Calculations on the elementary step SiHCl3* + * → SiHCl2* + Cl* on Rh(211) with harmonic transition-state theory on r2SCAN+rVV10//rev-vdW-DF2 (remark: the same calculation in rev-vdW-DF2 missed its lab check on barriers; it probably has a faster way to split; the saddle is mainly another motion than the bond's breaking; the slab's lower magnetic state isn't used; further bonds break past the saddle) yield a log10 of the forward rate constant in s⁻¹ (200 °C) of 12.5, a log10 of the forward rate constant in s⁻¹ (300 °C) of 12.5, a log10 of the forward rate constant in s⁻¹ (400 °C) of 12.6, a log10 of the backward rate constant in s⁻¹ (300 °C, per site at unit coverages) of -6.3 and a log10 of the reaction probability per collision from the gas (300 °C) of 0.0. With PBE0-D3(BJ), we obtain for gaseous Al(CH3)BrCl a dipole moment of 1.98 D, a HOMO energy of -8.52 eV, a calculated HOMO-LUMO gap of 7.49 eV, a zero-point energy of 100.8 kJ/mol and a standard entropy at 298 K of 353 J/(mol K). With ωB97X-D3(BJ), we obtain for gaseous CH2I2⁻ (doublet, in loosely held pieces, anion of: diiodomethane) a Hirshfeld charge on the C atom of -0.16 e, a Hirshfeld charge on each H atom of 0.04 e, a least positive Hirshfeld charge on one I atom of -0.87 e, a most positive Hirshfeld charge on one I atom of -0.05 e, a Hirshfeld spin population on the C atom of 0.75 and a Hirshfeld spin population on each H atom of 0.05. With CCSD(T) with measured sublimation enthalpies and rev-vdW-DF2's formation energy of the solid, we obtain for the reaction TaCl5(g) + 13/2 Si2Cl6(g) → TaSi2(s) + 11 SiCl4(g) a reaction enthalpy at 298 K of -3.13 eV. With r2SCAN with HSE06 band edges + a polaron self-interaction correction, we obtain for As on Zr's site in ZrSiO4 [I41/amd] (in the growth that favours it most, with chemical potentials relative to the elements of -1.15 eV for As and -8.81 eV for Zr) (remark: not checked against measurements) a formation energy with Fermi level at valence band top (charge 0) of 3.44 eV. With r²SCAN, we obtain for Au migration by the vacancy mechanism in NiAl [Pm-3m] (on Al's site, paired with a vacancy of Al, rich limits set by the pure elements or spontaneous vacancies, ignoring other compounds) (remark: this method missed its lab check; diffusion in real samples may be far faster) an activation energy of diffusion with equilibrium vacancies (Ni-rich) of 3.26 eV and an activation energy of diffusion with equilibrium vacancies (Al-rich) of 4.32 eV. Calculations on one scandium atom on a free-standing graphene sheet with a 21.8° tilt boundary of 5- and 7-membered carbon rings with RPBE on r2SCAN+rVV10 geometries (remark: not checked against measurements) yield a barrier to pass through the sheet from where it lands of 5.43 eV. With HSE06 on r2SCAN geometries, we obtain for an In atom (bonded to 4 O at 1.99 to 2.21 Å) in amorphous In-Zn-O with In:Zn = 1:1 (quenched, defect-free, sample ID 1) (remark: such values missed their lab check, which had only other elements; a learned potential made the glass) a quadrupole coupling C_Q of ¹¹⁵In of -474 MHz. With transition-state theory with Eckart tunneling on ωB97M-V//ωB97X-D3(BJ), we obtain for the gas-phase ligand exchange MoF6 + SiH(CH3)3 → MoHF5 + SiF(CH3)3 (remark: not checked against measurements; part of the path wasn't followed, so the barrier may be higher) a log10 of the reaction probability per collision (100 °C, high-pressure limit) of -13.2, a log10 of the reaction probability per collision (200 °C, high-pressure limit) of -11.5, a log10 of the reaction probability per collision (300 °C, high-pressure limit) of -10.4 and a log10 of the reaction probability per collision (400 °C, high-pressure limit) of -9.6. With r²SCAN, we obtain for heavily Nb-doped In2O3 (Ia-3) with 3.12% substitution on the In sublattice (9.5×10²⁰ cm⁻³) (uncharged dopants in a regular array, each next to 6 oxygen atoms, r2SCAN lattice as before doping, point symmetry 2 at the dopant, SOC ignored) (remark: not checked against measurements; another form is close in energy, and other methods may prefer it) a mean energy of the second-lowest Nb d level in the conduction band (above the valence band edge) of 4.37 eV, a bottom of the second-lowest Nb d level in the conduction band (above the valence band edge) of 4.27 eV, a top of the second-lowest Nb d level in the conduction band (above the valence band edge) of 4.46 eV, a filling of the second-lowest Nb d level in the conduction band of 0.0 % and a share on Nb of the second-lowest Nb d level in the conduction band of 49 %. With RPBE ΔSCF on r2SCAN+rVV10 geometries, we obtain for an O atom (bonded to H and O; donating an H bond to N) of intact adsorbed H2O2 on structurally distorted (100)-oriented cubic TaN with a bare surface (adsorption density 0.65 nm⁻²) (remark: not checked against measurements; the thin slab distorts; the surface is metastable, as it has a lower form; the slab is probably too thin, so it may be 0.4 eV off; at best metastable, as a reacted form is lower) a core-level O 1s binding-energy shift (relative to O bonded to H and O in gaseous H2O2, after adding the adsorbate-free surface's work function) of -5.85 eV. Calculations on Mo-site C in 2H-molybdenum(IV) selenide [#194] with HSE (remark: a charge may not be stable) yield a transition level above valence band (+1/0) of 0.16 eV, a transition level below conduction band (+1/0) of 1.25 eV, a transition level above valence band (0/-1) of 0.36 eV, a transition level below conduction band (0/-1) of 1.06 eV, a transition level above valence band (-1/-2) of 1.17 eV and a transition level below conduction band (-1/-2) of 0.24 eV. With ωB97M(2)//PBE0-D3(BJ), we obtain for the gas-phase reaction MoO2(NMe2)2 → MoO2H(NMe2) + MeN=CH2 (remark: not checked against measurements) an activation enthalpy at 298 K (one step) of 195.7 kJ/mol. With ωB97M-V/SMD//B3LYP-D4 with no outer waters, we obtain for the aqueous-phase ligand exchange [Cu(C3H2O4)(H2O)3] + C3H2O4²⁻ → [Cu(C3H2O4)2(H2O)]²⁻ + 2 H2O (ligand, in any protonation state: malonate) (remark: this method missed its lab check; the method's mean absolute error on like measurements is 8.1 log units) a log10 of the binding constant at 25 °C of 12.3 and a standard Gibbs energy of reaction at 25 °C of -70.4 kJ/mol. Calculations on the electron-induced heterolytic cleavage CF2ClI → CF2I⁺ + Cl⁻ in the gas phase with PBE0-D3(BJ)//ωB97X-D3(BJ) (remark: not checked against measurements) yield a thermochemical threshold energy at 0 K of 7.92 eV. With scalar-relativistic r2SCAN, we obtain for an isolated pair of neutral Ga atoms (lowest electronic state found, head-on collision, by centre-of-mass energy) (remark: not checked against measurements) a distance of closest approach (at 1000 eV) of 0.568 Å and a distance of closest approach (at 3000 eV) of 0.3963 Å.